Simulation summary

amorphous InGaZnO4, O atom (bonded to 1 In, 1 Ga and 2 Zn; 2.66 Å from the defect) at interstitial H (charge -1; as H on metal; nearest metals Zn at 1.7 Å, In at 1.8 Å, Ga at 2.9 Å, Zn at 3.0 Å and In at 3.2 Å) by r²SCAN (remark: not checked against measurements; a learned potential made the glass; usually not the lowest form at this charge; includes a lasting rearrangement of the glass; without the cell's charged background, about 0.2 eV higher per unit of positive charge; with the core hole its sign may differ) => initial-state O 1s binding-energy shift (relative to its element's mean in the defect-free film) -0.33 eV, initial-state O 1s binding-energy shift (relative to the same atom without the defect) -0.08 eV